Computed values

single Zn adatom on Si(111), with one CH3 on each top Si atom; r²SCAN+rVV10 (remark: this method missed its lab check on barriers); adatom migration barrier for hopping in the most favourable direction 0.006 eV
gaseous COF2⁺, doublet, cation of: carbonyl fluoride; ωB97X-D3(BJ); zero-point energy 0.378 eV